Computed values

amorphous InGaZnO4 with a low mass density of 4.75 g cm⁻³, Zn atom (bonded to 4 O; 2.56 Å from the defect) at interstitial H (charge -1; as a hydroxyl; nearest metals Zn at 2.6 Å, In at 2.8 Å, In at 2.8 Å, Zn at 2.9 Å and Zn at 3.1 Å)
functional: DFT-r2SCAN
remark: not checked against measurements; a learned potential made the glass; it may ionize in a larger cell; metals trap two of the electrons, and in HSE06 such forms are almost never as stable as charge +1; without the cell's charged background, about 0.2 eV higher per unit of positive charge; with the core hole its sign may differ
Zn 1s XPS binding energy shift (initial-state approximation) referenced to the mean of all Zn sites in the defect-free film: -0.21 eV
Zn 1s binding energy shift without final-state effects, relative to the same atom in the absence of the defect: -0.06 eV